Relaxed structures from a DFT study of amorphous Ta60Al15N25; melt-quenched

They can include metastable forms, forms that only their symmetry keeps from distorting, and reference structures, such as a clean host or a free molecule. Many lattices were held, and may come from another functional. Learned potentials proposed many of the starting structures, and made any amorphous part.

A cell of the glass (21 Al, 35 N and 84 Ta atoms), relaxed in PBEsol with its volume free:
140
Lattice="12.6805 0 0 0 12.6805 0 0 0 12.6805" pbc="T T T"
Ta 6.889 7.827 0.022
Al 9.68 8.296 0.009
Al 8.048 0.356 0.426
Ta 4.077 8.97 0.549
Ta 10.344 2.185 0.561
N 10.77 4.291 0.586
Ta 4.669 3.55 0.791
Ta 11.522 6.243 0.931
Ta 0.985 9.782 0.88
N 6.053 9.578 0.955
N 12.652 7.958 1.174
Al 3.243 11.6 1.236
N 11.826 10.659 1.299
Ta 0.536 1.922 1.489
Ta 7.56 3.053 1.524
Ta 10.216 11.897 1.536
N 2.405 8.309 1.554
N 1.303 3.825 1.675
Ta 5.453 0.844 1.803
N 11.514 0.756 1.796
Ta 8.027 9.857 1.756
N 8.128 5.033 1.924
Ta 6.09 5.824 1.942
Al 2.839 5.299 1.995
Ta 8.864 7.041 2.194
Ta 11.111 8.944 2.271
Ta 10.055 4.324 2.481
Ta 2.912 2.534 2.627
N 1.706 0.759 2.736
Ta 0.303 11.909 2.696
Ta 5.343 10.48 2.78
Ta 1.16 7.362 2.941
N 6.923 1.849 3.208
Ta 2.545 9.834 3.168
N 9.074 8.772 3.308
Ta 7.839 12.553 3.287
Ta 0.313 4.29 3.427
Al 4.316 7.702 3.399
Ta 10.987 1.86 3.489
Ta 5.518 3.557 3.5
N 7.277 10.507 3.614
N 5.422 12.372 3.581
Al 11.489 6.555 3.708
Ta 3.314 12.554 3.734
N 9.698 5.934 3.941
Ta 7.752 5.238 4.145
Ta 6.978 8.329 4.078
Al 9.577 10.506 4.073
Ta 0.93 1.363 4.643
Al 5.728 1.117 4.736
Ta 2.688 5.268 4.668
N 9.802 0.913 4.803
Ta 8.296 2.571 4.789
Ta 12.255 9.223 4.776
N 12.125 3.005 4.906
Ta 9.433 7.681 5.138
N 4.582 4.292 5.217
Al 1.454 11.277 5.182
Ta 3.498 2.555 5.33
Ta 10.577 4.551 5.336
Ta 11.504 12.15 5.272
Ta 5.422 6.163 5.543
Ta 2.141 8.059 5.549
Ta 4.045 9.965 5.502
N 7.43 6.925 5.606
Ta 6.854 10.821 5.604
N 3.437 6.522 6.088
Ta 12.583 6.468 6.227
N 5.123 11.662 6.303
Ta 8.721 12.65 6.258
Ta 10.972 1.982 6.406
Ta 6.126 3.395 6.386
Ta 0.87 3.614 6.375
N 2.021 1.709 6.487
Al 10.306 10.047 6.528
N 0.354 8.603 6.561
Ta 8.199 5.308 6.814
Ta 3.276 12.524 6.787
N 7.046 9.587 7.152
Ta 6.051 0.578 7.326
Ta 0.28 10.607 7.469
Ta 0.566 0.846 7.642
Ta 2.394 5.475 7.558
Ta 6.859 7.629 7.697
Ta 3.991 7.764 7.688
Ta 8.711 2.452 7.928
Al 10.047 7.12 7.875
Ta 3.563 2.351 8.041
N 12.381 2.79 7.977
Ta 5.302 10.335 7.993
N 7.21 4.005 8.118
Ta 11.211 4.563 8.206
N 11.936 6.626 8.209
Ta 10.544 12.177 8.203
Ta 1.154 8.001 8.403
Ta 8.494 10.126 8.442
Ta 5.3 4.95 8.531
Al 2.715 10.565 8.701
N 3.295 4.231 9.011
N 9.922 8.608 8.997
N 5.344 8.533 9.13
Ta 6.362 2.537 9.374
Ta 1.206 3.553 9.402
Al 11.406 9.583 9.405
Ta 11.179 1.898 9.485
Ta 8.354 5.111 9.541
Ta 7.841 0.158 9.57
N 9.872 3.563 9.572
N 9.409 11.417 9.832
Ta 4.981 12.659 9.842
Ta 2.206 0.527 9.856
Al 12.49 12.096 9.916
Ta 0.209 6.058 10.022
Al 2.965 5.808 10.212
Ta 5.842 6.845 10.244
Ta 8.615 7.938 10.307
Al 6.341 9.646 10.36
N 1.597 7.692 10.488
Ta 3.562 8.511 10.456
Ta 3.983 3.142 10.731
Ta 1.032 9.77 10.788
N 6.654 11.647 10.809
Ta 8.688 2.609 11.08
N 7.618 6.262 11.213
Ta 10.17 0.062 11.267
Ta 11.336 4.199 11.277
Al 3.307 11.108 11.383
Al 0.346 1.965 11.483
Ta 8.478 10.618 11.566
Ta 6.455 4.471 11.656
Al 6.067 1.699 11.954
N 0.169 5.604 12.109
Al 11.37 10.377 12.075
Al 1.032 12.238 12.314
Ta 3.274 1.176 12.401
Ta 1.769 4.22 12.359
Ta 4.263 6.147 12.496
Ta 1.507 7.232 12.514
Ta 8.918 5.38 12.614
Ta 5.739 11.411 12.621

A cell of the glass (21 Al, 35 N and 84 Ta atoms), relaxed in PBEsol with its volume free:
140
Lattice="12.6736 0 0 0 12.6736 0 0 0 12.6736" pbc="T T T"
Ta 10.04 7.29 0.13
Al 0.242 9.083 0.128
Ta 2.533 0.016 0.193
Al 11.432 4.11 0.194
N 1.596 10.727 0.229
Ta 8.269 12.209 0.166
Ta 2.997 5.936 0.523
Ta 0.061 6.397 0.643
Ta 5.286 10.077 0.698
Ta 9.641 2.244 0.829
Ta 0.237 1.72 0.979
N 3.959 4.083 0.999
N 6.361 11.878 1.085
Ta 7.213 6.368 1.344
Ta 12.632 11.502 1.38
N 9.937 8.974 1.543
Al 7.217 3.475 1.609
Ta 7.893 9.46 1.57
Ta 4.567 2.136 1.711
Al 1.098 4.217 1.668
N 11.049 6.588 1.868
Ta 2.742 10.323 2.032
Ta 9.602 4.907 2.133
Al 1.721 7.745 2.121
N 8.71 11.378 2.11
Ta 4.562 7.677 2.293
Ta 7.32 0.644 2.356
Ta 10.299 0.135 2.453
Ta 11.821 8.761 2.479
Ta 4.751 12.223 2.527
N 12.409 0.597 2.712
Ta 4.907 4.786 2.73
Ta 1.873 0.285 2.826
Ta 9.44 7.519 2.932
Ta 11.595 3.063 3.043
N 6.056 6.463 3.258
Ta 12.244 5.915 3.482
N 3.9 3.048 3.559
Al 9.005 2.559 3.739
N 6.38 11.869 3.748
Ta 5.369 9.867 3.818
N 8.743 0.61 3.94
Al 0.786 10.509 3.929
Ta 7.583 5.1 4.038
Al 2.572 5.994 3.965
Ta 1.608 3.215 4.083
Ta 7.218 7.977 4.095
Ta 8.247 11.114 4.123
Al 11.02 10.846 4.162
Al 6.084 2.536 4.266
N 11.041 7.622 4.281
Ta 2.678 8.663 4.441
N 10.831 2.016 4.62
N 12.562 4.29 4.613
Al 3.212 11.285 4.641
Ta 3.596 1.278 4.697
Ta 12.618 0.523 4.857
N 7.762 3.218 5.072
Ta 4.944 6.796 5.289
Ta 3.934 4.051 5.41
Ta 9.916 6.019 5.355
Al 9.592 8.886 5.525
Ta 12.402 8.343 5.591
Ta 5.64 12.158 5.618
Ta 9.99 0.456 5.67
Ta 11.658 3.21 6.039
Al 7.012 9.688 6.112
Al 1.472 4.717 6.445
Ta 6.667 4.419 6.509
Al 1.534 10.271 6.466
Ta 1.67 1.94 6.714
Ta 2.284 7.462 6.735
Ta 4.349 9.471 6.676
Ta 7.764 1.948 6.763
N 10.861 4.918 6.83
Ta 11.309 10.837 6.815
Ta 7.916 6.952 7.088
N 6.437 0.447 7.198
Ta 4.832 2.085 7.176
Al 3.381 12.291 7.223
N 9.753 2.272 7.32
N 3.138 3.485 7.295
N 0.246 7.322 7.325
N 4.362 7.376 7.284
Ta 8.135 11.766 7.478
N 10.123 12.47 7.736
Ta 4.112 5.333 7.92
Ta 10.999 6.805 7.895
Ta 9.396 4.272 8.214
Al 9.341 9.199 8.181
Ta 11.519 1.339 8.252
N 7.472 5.262 8.268
Ta 0.883 12.133 8.408
Ta 0.214 9.114 8.504
Al 12.279 3.988 8.647
Ta 6.651 9.04 8.622
N 1.048 1.625 8.675
Ta 1.215 6.076 8.765
Ta 2.666 10.153 9.011
Ta 6.78 3.411 9.105
Ta 6.079 0.444 9.235
Ta 2.354 3.21 9.183
Ta 8.912 1.125 9.313
Ta 4 7.837 9.359
Ta 10.686 11.291 9.455
Al 9.031 6.858 9.724
Ta 6.436 6.208 9.876
N 5.215 4.464 9.992
N 12.166 12.606 10.001
N 8.575 3.154 10.078
Al 3.282 12.585 10.078
Ta 7.958 11.185 10.198
N 5.917 8.284 10.359
Ta 11.075 8.57 10.386
Ta 11.243 5.654 10.516
Ta 4.577 2.481 10.556
Ta 10.574 2.972 10.591
Ta 3.456 5.411 10.572
N 9.518 9.894 10.57
Ta 5.089 10.303 10.572
Ta 0.65 1.502 10.73
Ta 1.202 7.535 10.889
N 7.411 0.314 10.979
Ta 0.632 11.008 11.003
Al 0.888 4.568 11.127
Ta 7.895 8.749 11.381
N 3.239 7.352 11.465
Ta 7.381 2.253 11.73
N 11.895 7.294 11.705
Ta 8.608 4.833 11.763
Ta 11.035 0.132 11.908
N 6.869 6.132 11.963
Ta 2.978 9.382 12.002
Ta 5.48 0.099 12.102
N 11.641 2.141 12.114
Ta 5.231 7.51 12.186
Ta 5.553 4.504 12.327
N 3.994 1.483 12.395
Ta 2.662 3.036 12.4
Ta 10.328 10.214 12.606

A cell of the glass (21 Al, 35 N and 84 Ta atoms), relaxed in PBEsol with its volume free:
140
Lattice="12.7037 0 0 0 12.7037 0 0 0 12.7037" pbc="T T T"
Ta 6.182 8.631 0.028
Ta 4.744 3.399 0.124
Ta 11.539 9.139 0.161
N 5.489 10.477 0.206
Al 2.553 5.873 0.269
Ta 8.847 8.753 0.308
N 10.51 7.304 0.438
N 1.135 0.223 0.514
Al 12.305 6.185 0.544
Ta 9.529 11.533 0.817
Ta 2.922 1.336 0.92
Ta 2.127 11.174 0.924
Ta 5.204 6.149 1.001
Ta 5.252 12.256 1.039
Ta 10.868 3.664 1.414
Ta 3.398 8.545 1.583
Ta 1.16 3.778 1.75
Ta 9.495 6.176 1.825
N 6.755 0.784 1.85
N 12.401 2.281 2.003
N 8.827 4.13 1.96
N 5.3 4.342 1.971
N 5.328 8.11 1.955
Al 7.39 10.427 2.006
Ta 8.368 2.047 2.219
Ta 10.811 0.92 2.265
Al 11.72 11.022 2.336
Ta 5.474 2.35 2.465
Ta 0.878 0.573 2.647
Al 12.635 8.263 2.567
Ta 7.304 7.739 2.68
N 2.908 10.268 2.726
N 5.72 11.193 2.842
Ta 7.116 4.92 2.934
Ta 2.091 6.51 2.924
Ta 9.897 9.004 2.925
N 2.607 4.384 3.003
N 10.828 7.226 3.167
Ta 11.944 5.498 3.292
Ta 3.805 12.154 3.423
Ta 2.888 2.251 3.64
Al 4.723 7.385 3.727
Ta 1.141 10.642 3.821
Ta 9.449 11.618 3.832
Ta 6.716 0.123 3.877
Ta 4.393 4.733 3.868
Ta 9.66 3.916 4.051
N 4.995 1.426 4.213
Ta 12.296 2.717 4.172
Ta 6.005 9.997 4.495
Al 3.371 9.474 4.558
Ta 9.396 6.579 4.675
Ta 9.428 1.384 4.866
Ta 1.562 4.679 4.862
N 7.942 4.889 4.918
N 7.719 11.123 4.898
Ta 11.947 12.649 4.886
Ta 6.819 2.992 4.962
Al 0.133 7.224 5.088
N 3.266 3.32 5.292
Ta 8.629 9.263 5.331
Al 2.025 0.089 5.362
Ta 6.417 6.239 5.496
Al 11.343 10.02 5.496
N 7.441 1.058 5.59
Ta 2.803 7.069 5.934
Ta 11.659 4.886 6.134
Ta 4.306 1.581 6.152
N 1.135 8.22 6.248
Ta 1.523 10.222 6.529
Ta 4.408 11.328 6.468
Ta 1.483 2.527 6.568
Ta 4.029 4.589 6.609
Ta 7.096 11.98 6.681
Ta 5.055 8.54 6.763
Ta 8.68 4.617 6.887
N 4.718 6.507 6.93
Ta 10.945 2.242 7.132
Al 10.614 7.314 7.109
Al 10.152 12.141 7.139
Ta 8.135 1.849 7.356
Al 7.74 7.859 7.35
Ta 0.181 0.258 7.509
Al 6.161 3.54 7.571
Al 1.491 5.035 7.735
N 10.546 4.184 7.817
Al 9.807 9.587 8.033
N 4.773 10.038 8.086
Ta 0.802 7.744 8.203
Ta 2.94 0.357 8.271
N 1.449 11.473 8.393
Al 5.712 1.304 8.544
Ta 6.175 5.983 8.457
Ta 3.458 6.769 8.688
Ta 12.237 10.513 8.737
N 9.651 1.642 8.755
Ta 3.563 3.131 8.85
Ta 11.679 5.433 9.039
Ta 2.813 9.889 8.961
Al 7.808 10.763 9.016
Al 8.897 6.339 9.151
Ta 0.739 2.485 9.341
Ta 5.367 11.596 9.251
Ta 9.508 3.546 9.649
Ta 5.674 8.846 9.616
Ta 8.18 0.636 9.926
Ta 11.252 0.864 9.858
N 2.136 8.046 9.856
Ta 11.276 8.105 9.961
N 2.41 1.455 10.09
N 5.119 6.919 10.069
N 0.527 4.423 10.221
Ta 6.375 3.298 10.377
Al 8.362 8.68 10.428
N 11.936 11.656 10.424
Ta 1.26 12.314 10.363
Ta 1.085 6.381 10.719
Ta 9.997 10.956 10.734
N 4.229 3.144 10.797
Ta 4.239 5.232 10.882
Ta 4.333 1.017 11.029
N 8.208 2.478 11.103
Ta 6.94 6.436 11.215
Al 1.168 9.523 11.288
Ta 3.645 7.904 11.356
Ta 4.04 10.695 11.439
Ta 2.106 3.421 11.482
Ta 11.591 3.95 11.451
Ta 9.874 6.129 11.588
N 12.686 8.003 11.598
Ta 7.06 11.136 11.651
N 8.535 12.571 11.934
N 6.118 4.822 12.1
Ta 9.826 1.511 12.256
Ta 6.968 1.357 12.543
Ta 8.297 4.053 12.54
Ta 12.114 11.877 12.47
N 3.532 12.41 12.493
Ta 0.039 1.805 12.613
N 2.652 9.416 12.564
